Simulation summary

Formula	Space group	Functional	Elastic Debye temperature [K]
SnSi4C5	Cm	PET-OMat-S (machine-learned potential)	875.8
Ag2AlBiO4	P2/m, No. 10	PBEsol	305.7
Be8HfTa3	Fmmm, No. 69	PBEsol	557.3
Rh2Sn3Pb	Fmm2, No. 42	PBEsol	269.0